Computed values

PBE0-D3(BJ) on r2SCAN+rVV10 geometries gives the reaction Si-O + HF → Si-F + H-O of one molecule with one Si-O bond in vitreous Zn2SiO4 (one 1.65 Å bond screened for low product energy, nearest neighbours 4 O for the attacked Si and 1 Si plus 2 Zn for the leaving O, whose remaining bonds lie 119° and 123° from this one) (remark: a learned potential made the glass) a calculated HOMO–LUMO gap at Γ of the initial molecule-free cell of 4.85 eV.
DD-RSH-CAM predicts that H on the O site in HfZrO4 (HZO) (P21, No. 4) (ordered alloy, Wyckoff position 2a, neighbors: 2 Zr + 1 Hf + 1 O, mean distance 2.21 Å) (remark: the carriers may be the host's own; a charge may not be stable; this method missed its lab check on levels) has a zero-phonon line (ZPL) for hole capture at q = 0 of 5.66 eV, a Franck–Condon relaxation energy on hole trapping by the 0 charge state of 1.01 eV, a mean phonon energy E_ph for capture of a hole by the 0 charge state of 67 meV, a lower limit on the Huang–Rhys factor for hole capture by a center of charge 0 of 15.1, a classical energy barrier for hole capture by multiphonon emission at charge 0 of 5.35 eV and a peak emission energy E_em for hole capture at charge 0 (if radiative) of 4.65 eV.
transition-state theory on rev-vdW-DF2//r2SCAN+rVV10 gives the reaction SiH3(NSi2H6) → SiH2(NSi2H6)* + H* on clean TiN (100) facet (A = 1.16 nm², P = 10 Pa) (remark: this method missed its lab check on sticking probabilities; assumes that the H is carried off; with estimated vibrations) a log10(net TOF / s⁻¹) at 150 °C, without competing reactions of 2.1, a log10(net TOF / s⁻¹) at 250 °C, without competing reactions of 2.3, a log10(net TOF / s⁻¹) at 350 °C, without competing reactions of 1.5 and a log10(net TOF / s⁻¹) at 450 °C, without competing reactions of 1.0.
r²SCAN gives an O atom (bonded to 1 In and 2 Zn; 3.23 Å from the defect) at interstitial H (charge -1; as H on metal; nearest metals In at 1.7 Å, In at 3.0 Å, Ga at 3.2 Å, In at 3.3 Å and Zn at 3.6 Å) in amorphous InGaZnO4 of low density (4.75 g/cm³) (remark: such values missed their lab check; a learned potential made the glass; usually not the lowest form at this charge) a C_Q(¹⁷O) of 5.47 MHz and an electric-field-gradient (EFG) asymmetry η of 0.36.